{"compound": "CrLiRbO4", "space_group": "P31c, no. 159", "method": "HSE06 with independent particles", "Abbe number from the HSE06 band structure": 19.6, "ion-clamped IPA dielectric constant computed on HSE06 bands": 3.25, "absorption coefficient α at λ = 193 nm from the HSE06 band structure [per μm]": 60.11}
{"compound": "zircon (ZrSiO4)", "experiment": "electronic permittivity = 3.84 (zircon, above 10^12 Hz)", "method": "HSE06 with independent particles", "Abbe number from the HSE06 band structure": 53.1, "ion-clamped IPA dielectric constant computed on HSE06 bands": 3.47, "absorption coefficient α at λ = 248 nm from the HSE06 band structure [per μm]": 0}
{"compound": "MgCoF6", "space_group": "R-3", "method": "HSE06 with independent particles", "Abbe number from the HSE06 band structure": 6.7, "ion-clamped IPA dielectric constant computed on HSE06 bands": 2.72, "absorption coefficient α at λ = 193 nm from the HSE06 band structure [per μm]": 5.53}
{"compound": "ZnMn2O4", "space_group": "I41/amd", "method": "HSE06 with independent particles", "Abbe number from the HSE06 band structure": 21.4, "ion-clamped IPA dielectric constant computed on HSE06 bands": 4.20, "absorption coefficient α at λ = 193 nm from the HSE06 band structure [per μm]": 63.05}
{"compound": "YMoF6", "space_group": "R-3", "method": "HSE06 with independent particles", "Abbe number from the HSE06 band structure": 70.2, "ion-clamped IPA dielectric constant computed on HSE06 bands": 2.07, "absorption coefficient α at λ = 193 nm from the HSE06 band structure [per μm]": 5.52}
{"compound": "NbTmCa2O6", "space_group": "Imm2, no. 44", "method": "HSE06 with independent particles", "Abbe number from the HSE06 band structure": 33.9, "ion-clamped IPA dielectric constant computed on HSE06 bands": 3.68, "absorption coefficient α at λ = 193 nm from the HSE06 band structure [per μm]": 55.26}
{"compound": "Tl2Mn3F8", "space_group": "C2/m", "method": "HSE06 with independent particles", "Abbe number from the HSE06 band structure": 32.7, "ion-clamped IPA dielectric constant computed on HSE06 bands": 2.57, "absorption coefficient α at λ = 193 nm from the HSE06 band structure [per μm]": 35.44}
{"compound": "α-Ga2O3", "experiment": "electronic permittivity = 3.69 (α, corundum)", "method": "HSE06 with independent particles", "Abbe number from the HSE06 band structure": 51.2, "ion-clamped IPA dielectric constant computed on HSE06 bands": 3.56, "absorption coefficient α at λ = 193 nm from the HSE06 band structure [per μm]": 14.28}
{"compound": "MnSiO3", "space_group": "C2/c, no. 15", "method": "HSE06 with independent particles", "Abbe number from the HSE06 band structure": 58.8, "ion-clamped IPA dielectric constant computed on HSE06 bands": 2.86, "absorption coefficient α at λ = 193 nm from the HSE06 band structure [per μm]": 5.62}